Computed values

r²SCAN+rVV10 run on ZnGaON (R3m, rhombohedral) finished: shear modulus = 75 GPa, elastic modulus = 197 GPa